Calculated properties

Formula & Symmetry & Case & Method & Remark & Result \\
\hline
Ag at the coincidence interface of Ir(111) with O-terminated α-quartz SiO2(0001) & - & one solute atom per 0.83 nm², matched at 13:4 surface cells, rotated by 13.9°, SiO2 strained by -0.4% and -0.4% & RPBE & not checked against measurements; an idealized interface, with no sites tried inside the SiO2; the partner has distorted & minimum segregation energy over all sites, relative to a substitutional site in bulk Ir (negative if bound) -1.61 eV \\
interstitial O near SiO$_2$-covered polar faces of Al$_{0.25}$Ga$_{0.75}$N & - & 0.3 Å into the amorphous SiO2 from interface 2, the N face, (000-1), of Al0.25Ga0.75N against SiO2, bonded to 1 Ga + 1 O + 1 Si at charge +2, bonded to 1 Ga + 1 Si at charge -2 & HSE06 & one site in one model; the defect moves or rebonds away from this site & total spin moment in charge state +2 0.00 μ_B; O–O bond length, the shortest bond of the O atom, in charge state +2 1.459 angstrom; Q(O) from IAO analysis, charge state +2 -0.38 e \\
bare Si(100), with buckled dimers (p(2×2)) & - & one impact of a neutral 5 eV F atom, incident along the normal, aimed at a point 0.1 Å from the highest Si atom, on a line that passes 0.10 Å from Si at the top and 1.82 Å from Si 1.4 Å below the top, slab at 0 K, depths below the host's highest atom, negative above it & r²SCAN molecular dynamics & the total energy wasn't well conserved; one trajectory, not a mean & kinetic energy of the substrate at t = 1.2 fs 0.00 eV; kinetic energy of the substrate at t = 9.1 fs 0.01 eV; kinetic energy of the substrate at t = 16.4 fs 0.07 eV; kinetic energy of the substrate at t = 22.9 fs 0.09 eV; kinetic energy of the substrate at t = 26.1 fs 2.61 eV; kinetic energy of the substrate at t = 51.6 fs 5.32 eV \\
α-cristobalite SiO$_2$(101) with 4.9 single Si-OH groups per nm² & - & reaction O-Mg(C5H5)* + O3 → O-Mg(C5H5O3)* (oxidant's insertion; following O-H* + MgCp2 → O-Mg(C5H5)* + CpH; the grafted Mg is bonded to one O and one OH of the surface), 1.63 nm² cell & r²SCAN+rVV10 & other bonds change too; the saddle covers only part of the step; the saddle may be that of another motion & Bader charge of the reacting Mg atom at the transition state 1.77 e \\
one adsorbed Au atom on an Os(0001) substrate & - & - & PBEsol & the same calculation in r2SCAN+rVV10 missed its lab check on barriers & lowest hopping diffusion barrier 0.138 eV \\
gaseous AlMe3(NH3) & - & name: amminetrimethylaluminium & binary-encounter-Bethe (BEB) theory on G0W0 levels//ωB97X-D3(BJ) & not checked against measurements & electron energy at the peak of the ionisation cross section 67 eV \\
the reaction Ti(CH3)2Cp2(g) → TiC(s) + 7 C(s) + 4 CH4(g) & - & - & optB88-vdW//rev-vdW-DF2 & this method missed its lab check, putting depositions too far uphill & ΔE$_{elec}$ of reaction -5.45 eV; reaction Gibbs energy at 200 °C with all gaseous species at partial pressures of 1 bar -7.22 eV; reaction Gibbs energy at 300 °C with all gaseous species at partial pressures of 1 bar -7.56 eV; reaction Gibbs energy at 400 °C with all gaseous species at partial pressures of 1 bar -7.87 eV \\
AlV$_2$C & P6$_3$/mmc & Ga diffusion via vacancies, on Al's site, paired with a vacancy of Al & optB86b-vdW on r²SCAN geometries & the same calculation in r2SCAN missed its lab check; diffusion in real samples may be far faster & activation energy of diffusion with equilibrium vacancies, referenced to bulk Al 3.54 eV \\
the reaction AlH3(N(CH3)3)* → AlH3* + N(CH3)3* on Mo(110) precovered with 5.3 Br per nm² & - & 1.12 nm² cell & harmonic transition-state theory on rev-vdW-DF2 & this method missed its lab check on clean surfaces' barriers; the layer rearranges into a higher form than its reference, and a lower one may exist; only an estimate, as no saddle converged; may be too fast, as any rise to the separated fragments isn't counted & decadic logarithm of the reactive sticking coefficient at 300 °C in the absence of blocking by the layer 0.0 \\
vacuum-separated Hf$_{0.5}$Zr$_{0.5}$O$_2$ (001) slab containing 6 cation planes and constructed from the non-centrosymmetric orthorhombic structure (space group Pca2_1) & - & polar axis c, Hf and Zr in alternate planes, 1×2 cell, with 2 × (OH⁻ added on the positive face and H⁺ added on the negative face), doped with 1 La for Hf and 1 F for O per 53 Å² cell, dopants in the outermost cation layer at the polarization's positive face & r²SCAN+rVV10 & this method missed its lab check; includes a lasting rearrangement of the host with the dopants in the middle; includes a rearrangement of a face with the dopants in the middle & ΔE$_{seg}$ referenced to the film's central layers (negative if exothermic) -1.573 eV per La \\
amorphous In-Zn oxide (In:Zn = 1:5) & - & 11 non-hydroxyl O atoms (those within 4 Å of the defect) at interstitial H (charge -1; as a hydroxyl; nearest metals Zn at 2.0 Å, Zn at 2.3 Å, Zn at 2.5 Å, Zn at 2.5 Å and Zn at 2.8 Å) & r²SCAN & not checked against measurements; a learned potential made the glass; it may ionize in a larger cell; metals trap two of the electrons, and in HSE06 such forms are almost never as stable as charge +1; without the cell's charged background, about 0.2 eV higher per unit of positive charge & average initial-state O 1s core-level binding energy shift relative to the same atoms in the defect-free structure 0.01 eV \\
Sn adatom on a free-standing 1T-HfSe$_2$ monolayer with a nearest-neighbour Se divacancy across the layer, one vacancy in the top and one in the bottom face & - & - & HSE06+rVV10 on r²SCAN+rVV10 geometries & not checked against measurements; may not be converged; the empty opening is metastable; assumes that the spin changes freely; leaving the opening costs more & activation energy for penetration of the sheet from the site where it lands 0.22 eV; penetration barrier through the sheet from the most stable site 0.43 eV \\
the third intermediate in the aqueous cleavage of the Si-O bond of Si(NH2)2(OH)-OSiH3 (a cluster model of silicon oxynitride) by water (helped by NH3) & - & 3 further explicit waters, etchant at 1 mol/L, associative path; at this point: adduct & B3LYP-D4/C-PCM & - & internuclear distance of the scissile Si–O bond to the leaving group 1.729 angstrom \\
dissociation of adsorbed CH$_3$CH(CH$_3$)OH into adsorbed CH$_3$CH(CH$_3$)O and H on Cl-precovered Rh(111) (6.0 Cl atoms per nm²) & - & 1.01 nm² cell & rev-vdW-DF2 & this method missed its lab check on clean surfaces' barriers & intrinsic activation energy of the surface step, from the adsorbed reactant 1.12 eV; ΔE$_a$,app (covered − clean), with gas-phase reference states 0.30 eV \\
aqueous Ge(OH)$_3$-SiH$_3$ + HF + H$_3$O⁺ reaction (Ge–Si cleavage, SiGe cluster model) & - & 3 further explicit waters, etchant at 1 mol/L, its parts already together, associative path & LC-ωPBE-D3(BJ)/SMD//B3LYP-D4 & this method missed its lab check; ωB97M-V's barriers for Ge and SiGe are far above those from measured etch rates & free energy of activation ΔG$_{act}$ (25 °C, max. rise from reactants or any prior minimum, even off-path) 207.2 kJ/mol; log10 of the reaction rate per bond in 1/s from the Eyring equation at 25 °C with the preassociated etchant complex at 1 M -23.5 \\
S-substituted cubic BN (F-43m) ([S] = 5.3×10²¹ cm⁻³, 6.25% of N sites) & - & periodic array of neutral dopants, at the undoped r2SCAN lattice, no spin-orbit coupling & TASK on r²SCAN geometries & the same calculation in HSE06 missed its lab check & electron optical effective mass 0.484 m_e; bare plasma energy 3.89 eV \\
beta-Ga2O3 & C2/m & Ca on Ga's site next to interstitial H, charge 0, on the Ga site with 6 O at 1.94 to 2.07 Å, atom: O with 1 H at 1.01 Å, 2 Ga at 1.90 to 2.07 Å and 1 Ca at 2.32 Å, 1.0 Å from the defect & r²SCAN ΔSCF & such values missed their lab check & O 1s core-level shift relative to the same site in the perfect crystal 1.64 eV; O 1s BE shift referenced to the mean over O sites in the pristine host 1.41 eV; initial-state term of ΔE$_B$(O 1s) (defective minus perfect crystal, same site) 1.13 eV; ΔE$_B$(O 1s) due to final-state effects (vs. the same site in the pristine host) 0.51 eV \\
LaCl$_3$ (10$\bar{1}$0) & - & top La atom (originally bonded to 8 Cl) carrying 2 C2H5 (the surface has 2 Cl fewer), 1.96 nm² cell & r²SCAN+rVV10 & - & Bader charge of the La atom 2.08 e; Σq_Bader over the ligands -1.12 e; outward displacement of the La atom -0.11 angstrom; shortest La–surface bond length 2.90 angstrom; number of bonds anchoring the lanthanum atom to the surface that remain 6 \\
amorphous indium-zinc oxide (1:2 In:Zn) & - & Zn atom (bonded to 4 O; 3.00 Å from the defect) at interstitial H (charge +1; as a hydroxyl; nearest metals Zn at 2.4 Å, Zn at 2.5 Å, Zn at 2.6 Å, In at 2.7 Å and Zn at 3.0 Å) & r²SCAN & not checked against measurements; a learned potential made the glass; without the cell's charged background, about 0.2 eV higher per unit of positive charge; with the core hole its sign may differ & initial-state Zn 1s core-level shift (CLS) from the mean Zn binding energy in the defect-free film 0.01 eV; initial-state Zn 1s core-level binding energy shift relative to the same atom in the defect-free structure -0.17 eV \\
Pd at the coincidence interface between Ru(0001) and β-Si$_3$N$_4$(0001) & - & one solute atom per 1.58 nm², matched at 25:3 surface cells, rotated by 30°, Si3N4 strained by 2.6% and 2.6% & r²SCAN & this method missed its lab check; an idealized interface, with no sites tried inside the Si3N4; the fracture surfaces are metastable; includes a transfer of charge that parted faces wouldn't have & Δ(2γ_int) per solute atom in the Rice-Wang model, solute on the Si$_3$N$_4$ fracture surface (negative = embrittling) 0.53 eV; ΔW$_{sep}$ (solute on the Si$_3$N$_4$ fracture surface) 0.05 J/m2 \\
hydroxylated (001) surface of anatase TiO$_2$ with 4.7 terminal OH groups per nm² & - & O atom (in C4H11O3Ti; bonded to H and Ti; accepting an H bond from O, donating an H bond to O) of the adsorbed product of the step O-Ti(OEt)3* + H2O → O-Ti(OH)(OEt)2* + EtOH (earlier: Ti(OEt)4 monomer binds at O-H and loses OEt as EtOH), coverage 0.78 per nm² & r²SCAN+rVV10 & the real surface's full reconstruction is left out; the product may have lower forms & oxygen–hydrogen bond length 0.98 angstrom; oxygen–titanium bond length 1.81 angstrom; H···A distance as acceptor A in O–H···A 1.99 angstrom; H···acceptor distance of the hydrogen bond donated to O 1.80 angstrom; height along the surface normal, measured from the adsorbate-free slab's topmost heavy atom 1.4 angstrom \\
gas-phase ion-pair formation e⁻ + Nb(O)H(OiPr)2 → Nb(O)H(OiPr)⁻ + OiPr⁺ (rearranged) + e⁻ & - & - & B2GP-PLYP-D3(BJ)//ωB97X-D3(BJ) & not checked against measurements; a ground state's spin is unsure & 0 K thermochemical threshold energy 9.71 eV \\
amorphous 2:3:1 indium-gallium-zinc oxide & - & In atom (bonded to 6 O; 2.80 Å from the defect) at interstitial H (charge +1; as a hydroxyl; nearest metals Ga at 2.5 Å, Ga at 2.6 Å, Ga at 2.6 Å, Zn at 2.7 Å and In at 2.8 Å) & r²SCAN & such values missed their lab check, which had only other elements; a learned potential made the glass & quadrupole coupling constant C_Q of ¹¹⁵In 251 MHz; electric field gradient asymmetry parameter 0.28 \\
aqueous cleavage of the Si-C bond of SiF3-CH2SiH3 (a cluster model of SiC or SiCO) by HF with H3O⁺ & - & 3 further explicit waters, etchant at 1 mol/L, its parts already together, associative path & PBE0-D3(BJ)/SMD//B3LYP-D4 & this method missed its lab check & Gibbs free energy barrier at 25 °C (largest rise from the reactants or any preceding minimum) 152.4 kJ/mol; log10 of the reaction rate per bond in 1/s from the Eyring equation at 25 °C with the preassociated etchant complex at 1 M -13.9 \\
A-type La$_2$O$_3$ & - & substitutional Ti impurity at the La site, net spin 1 μB at charge 0 and 0 μB at charge -1, in a metastable form at charge -1 & HISS & a lower electronic state was found; from an extrapolated curve; such values missed their lab check & Franck–Condon energy E$_{FC}$ in final charge state -1, from the ground-state geometry of initial charge state 0 0.93 eV; Huang–Rhys factor on the q = -1 potential energy surface, starting from the q = 0 structure 27 \\
BiSbTe3 & P2/m & interstitial Mg, an ordered alloy & r²SCAN+rVV10 with HSE06 band edges + a hydrogenic model with r²SCAN's band mass & an unsure finite-size correction; a lower state may be missing; spin-orbit coupling matters here, and is left out; this method missed its lab check & charge-state transition level (+2/+1) referenced to the VBM 0.60 eV; charge-state transition level (+2/+1) under the CBM 0.00 eV; charge-state transition level (+1/0) referenced to the VBM 0.60 eV; charge-state transition level (+1/0) under the CBM 0.00 eV \\
Ta & P4$_2$/mnm & migration of the Zn interstitial & RPBE on r²SCAN geometries & the same calculation in r2SCAN missed its lab check & highest transition-state energy, with the substitutional dopant as the zero of energy 3.56 eV \\
CH$_2$ adsorbed on ethylbenzene-precovered Ru(0001) (1.3 PhEt/nm²) & - & 1.59 nm² cell, PhEt: ethylbenzene & rev-vdW-DF2 & - & Bader charge on the adsorbate (net) -0.49 e; adsorption-induced work function change -0.10 eV; highest harmonic vibrational frequency of the adsorbate 2936 cm-1 \\
rock salt AlN with Mg on 8.33% of the cation sites and Sn on 8.33% of the cation sites & - & stress-free, one quasi-random Al40Mg4Sn4N48 cell & PBEsol & not checked against measurements & cell length a 4.124 angstrom \\
Cu(100), with half a layer of Cl in fourfold hollows (c(2×2)) & - & recoil ejection of Cu from the surface, kick along the outward normal to the Cu atom, which has 8 Cu-Cu and 2 Cu-Cl bonds to the surface and lies 1.66 Å below the highest atom, 1.01 nm² cell at 0 K, one trajectory after a recoil of 6.634 eV, the departing fragment being the kicked atoms with any ligands that hung on them, less any that have broken away & r²SCAN molecular dynamics & - & sphere-projected magnetic moment of the leaving fragment at 102.3 fs 0.00 μ_B; sphere-projected magnetic moment of the leaving fragment at 126.29 fs 0.00 μ_B; sphere-projected magnetic moment of the leaving fragment at 155.21 fs 0.00 μ_B; sphere-projected magnetic moment of the leaving fragment at 181.21 fs 0.19 μ_B \\
bare (111)-oriented platinum surface & - & ordered monolayer of the carboxylic acid C9H18O2 (R-COOH → RCOO* + ½ H2, R = octyl), 4.28 molecules per nm², 2 per cell & BEEF-vdW on rev-vdW-DF2 geometries & this kind of calculation missed its lab check; such changes were mostly too negative & work function difference (coated minus uncoated) -1.88 eV \\
HfZrO4 & Pc & F on O's site next to La on Hf's site, polar orthorhombic phase, Hf and Zr in alternate (001) planes, charge +1, spin 1/2, on the O site with 1 Hf and 2 Zr at a mean 2.11 Å, about C1 symmetry, nucleus: O with 1 O at 2.07 Å, 2 Hf at 2.20 to 2.25 Å and 2 Zr at 2.21 to 2.35 Å, 2.07 Å from the atom with the most spin & r²SCAN on HSE06 geometries & a lower, rearranged state exists & e²qQ/h for ¹⁷O -5.96 MHz; net spin within the atom's Voronoi cell 0.389 electrons \\